crystal, symmetry, system, theory, remark, result
Σ3 (55-1)/(117)[1-10] asymmetric tilt grain boundary in fluorite CoSi2, -, -, r²SCAN, not checked against measurements; may include another fault beside the boundary; a lower structure may exist; may depend on the cell's size, work of separation 3.28 J/m^2
α-gallium(III) nitride, -, "Al-H pair (Al_Ga–H_i), ground-state configuration in each charge state", HSE06, not checked against measurements, "lowest principal value of the elastic dipole tensor for q = +1, EF = E_VBM (positive = expansive) 5.5 eV; intermediate principal component of the defect elastic dipole in charge state +1, Fermi energy at the valence-band maximum, positive for a defect that expands the host 5.6 eV; largest principal elastic dipole component, q = +1, Fermi level referenced to and set at the VBM (positive sign for lattice dilation) 7.7 eV"
HfZrO4, Pc, "Si migration by the interstitial mechanism, an ordered alloy, path: the lowest for long-range travel along one line, charge +4", r²SCAN, not checked against measurements, migration energy ΔEm 2.11 eV
the reaction cyclo[C(CH2CH3)CH2CH2CH2CH]* → cyclo[C(CH2CH3)CH2CH2CHCH]* + H* on Rh(111), -, -, harmonic transition-state theory on RPBE//rev-vdW-DF2, -, "log10 of the reverse rate coefficient in s⁻¹ per surface site at 300 °C, for unit coverages of the reacting species 7.0; log10 of the reactive sticking coefficient at 300 °C -11.3"
ZrO2 (polar orthorhombic Pca2₁) doped with Sc on 6.25% of the cation sublattice and charge-balanced by vacancies on 1.56% of O sites, -, "(001) film, -2% biaxial strain, one Zr30Sc2O63 SQS", r²SCAN+rVV10, not checked against measurements, "mean static k value at fixed strain 23.5; εzz^S (static, z along the film normal) 26.9; average high-frequency dielectric constant ε∞ 5.01; clamped static relative permittivity along a (long axis) 19.8; low-frequency dielectric constant along [010], clamped cell 23.7; εc at fixed strain (static, polar axis) 26.9"
SnF4(001), -, "reaction Sn(SCH3)2* + F* + CH3SH(g) → Sn(SCH3)3* + HF(g) at a top Sn atom (originally bonded to 6 F), 1.65 nm² cell", rev-vdW-DF2//r²SCAN+rVV10, not checked against measurements; a state may be metastable, energy of reaction for ligand uptake -0.06 eV
surface step CH2NC* + O* → CHNC* + OH* on the (0001) face of cobalt, -, -, harmonic transition-state theory on r²SCAN+rVV10//rev-vdW-DF2, the same calculation in rev-vdW-DF2 missed its lab check on barriers, "common logarithm of the rate constant of the forward reaction in s⁻¹ per site, at 200 °C and unit coverages 3.6; common logarithm of the rate constant of the forward reaction in s⁻¹ per site, at 300 °C and unit coverages 5.2; common logarithm of the rate constant of the forward reaction in s⁻¹ per site, at 400 °C and unit coverages 6.3; log10 of the reverse rate coefficient in s⁻¹ per surface site at 300 °C, for unit coverages of the reacting species 5.8"
a parallel bilayer of MoS2 sliding from AbA BcB to AbA CaC stacking, -, "at -1% biaxial strain, sites lettered from the bottom, anions in capitals", LDA, the same calculation in r2SCAN+rVV10 missed its lab check, shear soliton width (Frenkel-Kontorova model) 3.67 nm
α-cristobalite SiO2(101) with 4.9 single silanols per nm², -, "C atom (in C6H17HfN2Se; bonded to 3 H and C; one of 2 alike) of the adsorbed product of the step O-Hf(NEtMe)3* + H2Se → O-Hf(NEtMe)2(SeH)* + HNEtMe (earlier: Hf(NEtMe)4 binds at O-H and loses NEtMe as HNEtMe), coverage 0.61 per nm²", r²SCAN ΔSCF on r²SCAN+rVV10 geometries, not checked against measurements; the product may have lower forms, BE(C 1s) − BE(C 1s of C bonded to 3 H and one C in Hf(NEtMe)4 gas) -0.42 eV; initial-state part of the C 1s shift (relative to C bonded to 3 H and C in gaseous Hf(NEtMe)4) 0.20 eV; final-state (screening) part of the C 1s shift (relative to C bonded to 3 H and C in gaseous Hf(NEtMe)4) -0.62 eV
a shorted capacitor of polar (Pca21) Hf0.5Zr0.5O2 (111) between Ru(0001) electrodes, -, "6 cation planes thick, ordered alloy, hcp Ru strained to fit the film, abrupt single-domain model, polarization counted from cubic fluorite, with 1/2 O removed for each outermost cation at its top interface, polarized toward the top interface", RPBE on r²SCAN+rVV10 geometries, the same calculation in HSE06 missed its lab check, Schottky barrier for electrons ΦBn (P away from the contact) 1.56 eV; EC − EF at the interface that the polarisation points towards 1.41 eV; φBp at the interface where P points from the electrode into the film 2.57 eV; hole Schottky barrier height with polarization pointing toward the interface 2.72 eV
Laves phase Mg2Cu3Si, -, -, r²SCAN + Boltzmann transport, this method missed its lab check, "electron-phonon resistivity at 373 K along [100] 13.2 μΩ·cm; electrical resistivity due to phonon scattering at 373 K, current along c 5.74 μΩ·cm; directionally averaged electron-phonon resistivity at 373 K 9.20 μΩ·cm"
bare TiN(100) slab, -, "bis(ethylcyclopentadienyl)ruthenium adsorbed on a full inhibitor layer of hexanethiol (bound by HexSH → C6H13S* + ½ H2; 5.6 per nm²), 1.78 nm² supercell", rev-vdW-DF2//r²SCAN+rVV10, not checked against measurements; its electronic state is in doubt, "adsorption energy for molecular (undissociated) adsorption, negative if favourable -0.43 eV"
amorphous In-Ga-Zn-O (In:Ga:Zn = 1:1:2), -, "Zn atom (bonded to 4 O at 1.92 to 2.15 Å), pristine, quenched model 5", r²SCAN, such values missed their lab check; a learned potential made the glass, C_Q (e²qQ/h) of ⁶⁷Zn -22.9 MHz; EFG tensor asymmetry 0.40
3-atom Ru cluster on Si(100)-(2×1):Cl with one Cl on each dimer atom, -, "best structure found, including reacted configurations", rev-vdW-DF2, "the same calculation in r2SCAN+rVV10 missed its lab check; an atom lies within the surface; it reacts with the surface, and a lower structure may well be missing", "energy released per atom when isolated adatoms aggregate into the cluster (positive if exothermic) 0.91 eV; ΔE per atom relative to bulk metal 1.38 eV; per-atom atomisation energy of the adsorbed cluster into gas-phase atoms, leaving the clean slab 5.78 eV"
"amorphous InGaZnO4 bearing 6.9 OH per nm², with adsorbed SiH4", -, "molecular adsorbate, areal density 0.86 nm⁻²", RPA+rSE@PBEsol//r²SCAN+rVV10, "not checked against measurements; one small patch, and a learned potential made the glass; the surface is metastable, as it has a lower form", Ead (negative values indicate attraction to the surface) -0.36 eV
clean α-Al2O3(0001) surface, -, "surface Al atom (bonded to 3 O, and to N of the adsorbate; 0.3 Å above the adsorbate-free surface's top heavy atom; one of 2 alike) beside reacted Ta(NMe2)5 (split into C8H24N4Ta (on Al and O) and C2H6N (on Al)), coverage 0.73 × 10¹⁴ cm⁻²", r²SCAN on r²SCAN+rVV10 geometries, other products may be lower, "ground-state QTAIM charge of Al 2.46 e; final-state Bader charge of Al, including the core-hole charge 2.93 e; range of initial-state Al 2p3/2 core-level shifts among like atoms (max − min) 0.43 eV"
amorphous In-Ga-Zn-O (In:Ga:Zn = 2:1:1), -, "O atom (bonded to 1 In, 1 Ga and 2 Zn; to 1 In, 1 Ga and 1 Zn without the defect; 2.50 Å from the defect) at an O vacancy holding two H (charge 0; as two H on metals; the missing O was bonded to 1 In, 1 Ga and 1 Zn; nearest metals Zn at 1.5 Å, Ga at 2.0 Å, In at 2.2 Å, Ga at 2.8 Å and Zn at 3.7 Å)", r²SCAN, such values missed their lab check; a learned potential made the glass, NQCC C_Q for ¹⁷O -2.99 MHz; EFG tensor asymmetry 0.80
reaction 3 Rh(CH2CHCH2)(CO)2(g) + 8 SiH2I2(g) → Rh3Si4(s) + 4 SiI4(g) + 3 CH3CHCH2(g) + 6 CO(g) + 13/2 H2(g), -, -, r²SCAN+rVV10//rev-vdW-DF2, "this method missed its lab check, putting depositions too far uphill", reaction energy (electronic) -3.59 eV; Gibbs free energy of reaction at 200 °C and 1 bar partial pressure of each gas -8.18 eV; Gibbs free energy of reaction at 300 °C and 1 bar partial pressure of each gas -9.08 eV; Gibbs free energy of reaction at 400 °C and 1 bar partial pressure of each gas -9.97 eV
the reaction CN* → C* + N* on Ir(111), -, -, rev-vdW-DF2, this method missed its lab check, barrier height from the adsorbed reactant to the transition state 1.51 eV
"SiH2(NEt2)2 adsorbed on hydroxylated monoclinic ZrO2(-111), with 4.5 bridging OH per nm²", -, "molecular adsorbate, areal density 0.75 nm⁻²", RPBE-D3//r²SCAN+rVV10, not checked against measurements; a bond of the surface opens, Ead (negative values indicate attraction to the surface) -1.49 eV
reaction 3 IrCl(CO)3(g) + 13/4 Si2H6(g) → Ir3Si5(s) + 3/2 SiCl2(g) + 9 CO(g) + 39/4 H2(g), -, -, rev-vdW-DF2, "this method missed its lab check, putting depositions too far uphill", reaction energy (electronic) -0.67 eV; Gibbs free energy of reaction at 200 °C and 1 bar partial pressure of each gas -9.37 eV; Gibbs free energy of reaction at 300 °C and 1 bar partial pressure of each gas -11.00 eV; Gibbs free energy of reaction at 400 °C and 1 bar partial pressure of each gas -12.62 eV
a Si dangling bond (backed by two Si and one O) near the interface of HfO2/nitrided SiO2 on Si(001), -, "0.4 Å into the Si from interface 1, the upper (001) face of Si against SiO2", HSE06, one site in one model; this method failed its lab check, vertical charge transition level above the Si VBM (charge -1 → 0) 0.57 eV; relaxation energy after the vertical transition from charge -1 to 0 0.54 eV; configuration-coordinate difference ΔQ between the 0 and -1 charge states 3.5 amu^½ Å
clean InAs(110), -, "reaction Bi (adatom) + As (top layer) → Bi (top layer) + As (adatom) (an adatom's exchange into the top layer), 1.57 nm² cell", rev-vdW-DF2//r²SCAN+rVV10, not checked against measurements; a lower path may exist, energy barrier 0.99 eV; reverse barrier 0.44 eV
titanium disilicide, Fddd, "randomly distributed substitutional Ti on Si sites, mean over directions with stationary atoms, defect-to-lattice-site ratio 6.2:100, or 9% of the silicon positions", PBEsol + Kubo-Greenwood, not checked against measurements, ρ_res 128 μΩ·cm; ρ_res/c (c = defect concentration) 21 μΩ cm per % of sites
monoclinic HfO2, P21/c, "B on O's site, on the 4e site with 3 Hf + 1 O neighbours at a mean 2.19 Å, with the pure elements as reservoirs", rev-vdW-DF2 with HSE06 band edges, not checked against measurements, formation energy with the Fermi level at midgap 6.17 eV; favoured charge state with the Fermi energy at the middle of the band gap 3 e
hafnium orthosilicate, I4_1/amd, "Hf vacancy defect, charge 0, atom: O with 1 O at 1.49 Å, 1 Si at 1.71 Å and 1 Hf at 2.35 Å, 2.3 Å from the defect", r²SCAN, -, O Bader charge q (ground state) -0.84 e; change in O Bader charge relative to the perfect crystal 0.64 e
clean (110) surface of RuAl, -, "C atom (in C8H12Pt; bonded to 3 C) of reacted Pt(MeCp)Me3 (split into C8H12Pt (on Al and Ru), CH3 (on Al and Ru) and H (on Ru)), coverage 1.00 × 10¹⁴ cm⁻²", RPBE ΔSCF on r²SCAN+rVV10 geometries, "its lab check passed, but had no case like this; other products may be lower", Fermi-referenced C 1s XPS binding energy calibrated to a single measured peak 283.89 eV
antiparallel SnS2/GaSe heterobilayer with AbbA BaC stacking (SnS2 on top), -, "stacking order: bottom → top, anions: uppercase, in-plane lattices: strained to match", rev-vdW-DF2 with spin-orbit coupling, not checked against measurements, "energy of the top of the valence band measured from the vacuum level on the upper side, at 0.24 of the distance from Γ to K -6.084 eV; layer-resolved VBM weight (layer 1, numbered bottom to top) 90 %; layer-resolved VBM weight (layer 2, numbered bottom to top) 10 %; E_CBM(M) − E_vac (top side) -5.566 eV; projected weight of the lowest-energy conduction band state on layer 1 from the bottom 3 %; projected weight of the lowest-energy conduction band state on layer 2 from the bottom 97 %"
"atomic N adsorbed on hydroxylated anatase TiO2(001), with 4.7 terminal OH per nm²", -, coverage of 0.78 × 10¹⁴ cm⁻², r²SCAN+rVV10, "the real surface's reconstruction is left out; at best metastable, as a reacted form is lower in r2SCAN+rVV10; a bond of the surface opens", adsorbate net charge from Bader analysis -0.46 e; adsorption-induced vacuum level shift 0.09 eV; absolute net spin population of the adsorbate from Hirshfeld analysis 0.41 μB
amorphous In-Ga-Zn-O (In:Ga:Zn = 1:3:6), -, "Zn atom (bonded to 3 O and 1 H; to 4 O without the defect; 1.74 Å from the defect) at an O vacancy holding one H (charge +1; as H on metal; the missing O was bonded to 1 Ga and 2 Zn; nearest metals Ga at 1.8 Å, Zn at 1.9 Å, Zn at 2.3 Å, Zn at 2.6 Å and Ga at 3.3 Å)", LAK on r²SCAN geometries, such values missed their lab check; a learned potential made the glass, C_Q (e²qQ/h) of ⁶⁷Zn -27.4 MHz
splitting of the Ge–Ge bond of the SiGe model cluster Ge(GeH3)(SiH3)(OH)-GeH3 in water with HF2⁻ as the etching species, -, "3 additional explicit water molecules, 1 M etchant, direct pathway without adduct formation", PBE0-D3(BJ)/SMD//B3LYP-D4, this method missed its lab check; ωB97M-V's barriers for Ge and SiGe are far above those from measured etch rates, "overall free-energy barrier ΔG‡ (25 °C, largest climb from the reactants or any earlier minimum) 151.2 kJ/mol; log10 of the Eyring rate constant per bond (s⁻¹) at 25 °C and 1 M etchant -13.7"
gas-phase abstraction Ir(acac)(cod) + OH → Ir(CH3C(O)CHC(CH2)O)(cod) + H2O, -, "acac: acetylacetonate, cod: 1,5-cyclooctadiene", r²SCAN-D4//ωB97X-D3(BJ), the same calculation in ωB97M-V missed its lab check on transition metals' reaction enthalpies, 298 K reaction enthalpy -108.7 kJ/mol